InGaZnO4 in a low-density amorphous state at 5.24 g/cm³, O atom (bonded to 2 Ga and 1 Zn; 2.85 Å from the defect) at an O vacancy holding one H (charge -1; as H on metal; the missing O was bonded to 2 In and 2 Zn; nearest metals In at 1.5 Å, In at 2.1 Å, Zn at 2.5 Å, Zn at 2.6 Å and Ga at 3.9 Å) / r2SCAN (remark: not checked against measurements; a learned potential made the glass; metals trap two of the electrons, and in HSE06 such forms are almost never as stable as charge +1; without the cell's charged background, about 0.2 eV higher per unit of positive charge; with the core hole its sign may differ) / O 1s binding energy shift in the initial-state approximation, relative to the O mean in the pristine film 0.26 eV / O 1s binding energy shift in the initial-state approximation, relative to the same atom without the defect 0.04 eV
polar Pca2₁ phase of HfO2 with 3.12 cat.% Sr and compensating vacancies on 1.56% of O sites, film orientation (001), biaxial strain -3%, one Hf31SrO63 SQS, switching path: uniform, via tetragonal / r2SCAN+rVV10 (remark: not checked against measurements) / transition-state energy for polarization switching, relative to the initial polar state 74.8 meV per formula unit / energy of the switched state relative to the initial state, with the dopant sites unchanged 42.9 meV per formula unit / P_s along c (ΔP/2) 56.8 μC/cm²
the reaction Ta((CH3)3CNH)(NH2)* → Ta((CH3)3CN)(NH2)* + H* on N-terminated ε-TaN(10-11) / r2SCAN+rVV10//rev-vdW-DF2 (remark: the same calculation in rev-vdW-DF2 missed its lab check; the barrier may be too low, as DFT didn't follow the whole path) / intrinsic activation energy of the surface step, from the adsorbed reactant 0.70 eV
the gas-phase reaction SnCl4 + HF → SnFCl3 + HCl / ωB97M-V//PBE0-D3(BJ) (remark: not checked against measurements; the barrier from the reactants' complex may be much higher) / single-step enthalpy barrier at 298 K from separated reactants 58.7 kJ/mol / single-step activation free energy from separated reactants at 298 K and 1 bar 97 kJ/mol / single-step activation free energy from separated reactants at 500 K and 1 bar 124 kJ/mol / single-step activation free energy from separated reactants at 700 K and 1 bar 151 kJ/mol
gas-phase dissociative electron attachment e⁻ + SiCpH3 → SiCpH2 + H⁻ / B2GP-PLYP-D3(BJ)//ωB97X-D3(BJ) (remark: not checked against measurements) / E_th (thermochemical, 0 K) 3.31 eV
additional Cl atom in a-TaN, mean over sampled cells, zero-point vibrations neglected / PBEsol on rescaled r2SCAN geometries (remark: not checked against measurements; an unconverged hop may be higher; the glass itself settled at a saddle, which makes this unsure; leaves out a cell with no converged saddle; for H in metallic glasses such barriers are mostly above the measured ones; a learned potential made the glass) / per-atom permeation barrier relative to gaseous Cl2 3.72 eV
pair of neutral F and Ne atoms in vacuum, lowest-lying state found, measured from the free-atom dissociation limit / scalar-relativistic ωB97M-V (remark: not checked against measurements) / pair interaction energy at an interatomic distance of 0.7 Å 74.08 eV / pair interaction energy at an interatomic distance of 0.8 Å 45.20 eV / pair interaction energy at an interatomic distance of 0.9 Å 29.91 eV / pair interaction energy at an interatomic distance of 1 Å 21.66 eV / pair interaction energy at an interatomic distance of 1.1 Å 15.22 eV / pair interaction energy at an interatomic distance of 1.2 Å 9.569 eV
wurtzite zinc oxide (P63mc, hexagonal), O vacancy next to the H interstitial, total magnetization (μB): 0 for q = +3, 1 for q = +2, metastable minimum for q = +3 / HISS (remark: one charge is never the lowest (negative U); the pair isn't bound at some charges; one vibration describes it poorly; such values missed their lab check) / mean number of phonons emitted (Huang–Rhys factor) on relaxing in charge state +3 from the charge +2 geometry 84 / effective phonon energy ħΩ in charge state +3, along the +3/+2 configuration coordinate 14 meV / effective phonon energy ħΩ in charge state +2, along the +3/+2 configuration coordinate 17 meV / 0 K emission peak width (FWHM) for capture of a VBM hole by the +2 charge state 0.41 eV
3R-MoS2 (R3m), Zr on Mo's site, with the pure elements as reservoirs / rev-vdW-DF2 with HSE06 band edges (remark: not checked against measurements) / defect formation energy E^f for a mid-gap Fermi level -1.08 eV / favoured charge state with the Fermi energy at the middle of the band gap -2 e
gas-phase reaction W(NEtMe)6 + NH3 → W(NH2)(NEtMe)5 + HNEtMe / ωB97M(2)//PBE0-D3(BJ) (remark: not checked against measurements) / molar enthalpy of reaction, Δ_rH_m, at 298 K 4.7 kJ/mol
cubic tungsten (W) (Im-3m, cubic), Cl interstitial, most favorable site, Cl 4-fold coordinated to W, μ_Cl referenced to HCl consumed and H2 formed / PBEsol on rescaled r2SCAN geometries (remark: not checked against measurements) / E_sol (no ZPE) 8.72 eV / ZPE-corrected solution energy (ZPE from r2SCAN) 8.75 eV
intact Al–O bond near the amorphous Al2O3/amorphous SiO2 interface, 0.6 Å into the amorphous Al2O3 from interface 1, total charge 0, reaction: Al-O + H2 → Al-H + H-O / HISS + transition-state theory with a kT/h prefactor (remark: one path at one site in one model; not checked against measurements) / log10 of the zero-point-energy-corrected forward reaction frequency in Hz (s⁻¹) at 125 °C -12.4 / log10 of the zero-point-energy-corrected forward reaction frequency in Hz (s⁻¹) at 400 °C -1.8 / log10 k_−1 (k_−1 in s⁻¹, reverse step, ZPE-corrected) at 125 °C 4.6 / log10 k_−1 (k_−1 in s⁻¹, reverse step, ZPE-corrected) at 400 °C 8.2
amorphous In-Ga-Zn-O (In:Ga:Zn = 1:1:4), Ga atom (neighbours O at 1.84, 1.84 and 1.89 Å; nearest metal Zn at 2.91 Å; 1.83 Å from the defect) with the most spin in its sphere at an O vacancy (charge +1; the missing O was bonded to 2 Ga and 2 Zn; nearest metals Ga at 1.8 Å, Ga at 1.9 Å, Zn at 2.5 Å, Zn at 2.7 Å and Zn at 3.3 Å) / LAK on r2SCAN geometries (remark: a learned potential made the glass; it may ionize in a larger cell; this form is never the stable one in HSE06) / local s spin magnetization inside the PAW sphere 0.107 electrons / p spin population ρ_p inside the atom's PAW sphere 0.089 electrons / d component of the site-projected spin magnetisation (PAW sphere) 0.005 electrons
pair of neutral Mg and Ir atoms in vacuum, lowest-lying electronic state obtained / scalar-relativistic r2SCAN / energy of the next electron configuration found above the lowest at 0.3 Å separation 0.69 eV / energy of the next electron configuration found above the lowest at 0.35 Å separation 0.72 eV / energy of the next electron configuration found above the lowest at 0.4 Å separation 0.26 eV / energy of the next electron configuration found above the lowest at 0.6 Å separation 0.41 eV / energy of the next electron configuration found above the lowest at 0.7 Å separation 0.29 eV / energy of the next electron configuration found above the lowest at 0.8 Å separation 0.06 eV
pair of neutral Ar and Mo atoms in vacuum, lowest-energy spin-unrestricted solution found / scalar-relativistic r2SCAN / net number of unpaired spins at a separation of 1.2 Å 4 / net number of unpaired spins at a separation of 1.3 Å 4 / net number of unpaired spins at a separation of 1.4 Å 4 / net number of unpaired spins at a separation of 1.5 Å 4 / net number of unpaired spins at a separation of 1.6 Å 4 / net number of unpaired spins at a separation of 1.8 Å 4
amorphous In-Ga-Zn-O (In:Ga:Zn = 1:3:2), Ga atom (neighbours O at 1.85, 1.86 and 1.87 Å; H at 1.57 Å; nearest metal Ga at 3.03 Å; 1.57 Å from the defect) at interstitial H (charge -1; as H on metal; nearest metals Ga at 1.6 Å, Ga at 2.4 Å, Zn at 2.4 Å, Ga at 2.8 Å and Zn at 2.9 Å) / r2SCAN (remark: not checked against measurements; a learned potential made the glass; usually not the lowest form at this charge; includes a lasting rearrangement of the glass; without the cell's charged background, about 0.2 eV higher per unit of positive charge; with the core hole its sign may differ) / Ga 1s binding energy shift in the initial-state approximation, relative to the Ga mean in the pristine film 0.24 eV / Ga 1s binding energy shift in the initial-state approximation, relative to the same atom without the defect 0.33 eV